DFT results

DFT-r2SCAN predicts that a Ta dopant on a W site (next to 6 Ti and 8 W) in Ti₂W₅ (R-3m) (5% Ta doping) has a lattice constant a of 4.493 Å, a lattice constant c of 19.14 Å, a mean distance from the doped site to its 14 nearest neighbours of 2.941 Å and a change in volume per atom of 0.600 %. DFT-r2SCAN gives NbSe₄ (P4/mcc) a density of states within about 0.2 eV of the Fermi level of 0.245 states/eV per atom. optB88-vdW gives a sheet of Hf3Zr2SSe9 (Cm) (2 layers) an ionization potential of 5.92 eV. DFT-r2SCAN predicts that the neutral Zn vacancy (site 2 of 2) in MgHgZn₂Te₄ (R3m) (supercell size: 32 atoms) has a mean outward shift of the defect site's first shell of neighbours of -0.083 Å and a largest shift of a host atom of 0.144 Å. DFT-PBEsol gives BaSr₃Cu₂As₂O₂ (Pm) (remark: doubtful) a mean electronic relative permittivity of 9.269 and a long-wavelength refractive index (mean over directions) of 3.045. DFT-HSE06 predicts that Zr₄FeAg (P4/mcc) has a calculated band gap of 0.00 eV. rSCAN predicts that Pd₃Au₅ (Cmmm) has a density of states within about 0.4 eV of the Fermi level of 0.517 states/eV per atom. rev-vdW-DF2 gives La₂H₄BrCl (P2/m) a formation energy of -1.28 eV/atom. WC gives a Cd dopant on a Ca site (12-fold site) in Ca₃Pd₉B₂Sn (P-3m1) (1 in every 6 substituted) a density of states within about 0.4 eV of the Fermi level of 0.343 states/eV per atom. DFT-r2SCAN gives Hf substituting for La in LaScZn2 (P4/mmm) (1 in 8) a density of states within about 0.4 eV of the Fermi level of 0.855 states/eV per atom. Stillinger-Weber (force field) predicts that Cd5S3Se2 (Cm) has a volume of 25.9 Å³/atom. DFT-PBEsol predicts that the (11-20) surface of Co3Cu (R-3m) (7.4 Å film) has a surface energy of 2.64 J/m2. DFT-r2SCAN gives Fe₂Co₂Ge (R-3m) a volume of 11.6 Å³/atom. DFT-HSE06 gives Sc4IrAg3 (R-3m) a density of states within about 0.4 eV of the Fermi level of 0.516 states/eV per atom. DFT-r2SCAN gives the (11-20) surface of VTa2NbC4 (R3m) (7.7 Å film) a density of states within about 0.2 eV of the Fermi level of 0.423 states/eV per atom. DFT-PBEsol predicts that the (11-20) surface of Au₆AgSn₈ (R-3) (film thickness 8.1 Å) (remark: doubtful) has a density of states within about 0.2 eV of the Fermi level of 0.420 states/eV per atom. DFT-PBEsol predicts that Mg₂Ta₂O₇ (P-1) (remark: without LO-TO splitting) has a highest zone-center phonon of 860 cm-1. DFT-HSE06 predicts that FrTl₂Cl₃ (I4/mmm) has a volume of 39.0 Å³/atom. DFT-PBEsol predicts that a Pb dopant on an Ag site in MgAg₂SnS₄ (P-42m) (1 in every 8 substituted) has a substitution energy of 0.47 eV. DFT (LDA) predicts that Mg substituting for Sc (site 1 of 2) in Sc8CuC4 (P-1) (1 in 16) has a density of states within about 0.4 eV of the Fermi level of 0.774 states/eV per atom. DFT-PBEsol gives neutral Sn on the Pd site (next to 3 Sn and 6 Y) in YPdSn (P31m) (27-atom host supercell, chemical potentials taken from the elemental phases) a formation energy of 1.58 eV. DFT-HSE06 predicts that the (100) surface of Ca₂CuFeO₃S (P4/nmm) (film thickness 5.6 Å) has an ionization potential of 3.67 eV. HSEsol predicts that neutral Al on the Hf site in Al₄HfZr₂C₆ (R-3m) (supercell size: 52 atoms) has a density of states within about 0.4 eV of the Fermi level of 0.131 states/eV per atom. HSE12 predicts that a thin (010)-oriented layer of Au₆Ag₅Sn (thickness ≈ 9 Å, indexed as {11-20} in the underlying hexagonal cell, Cu substituted for the outermost Ag) has a work function of 4.53 eV.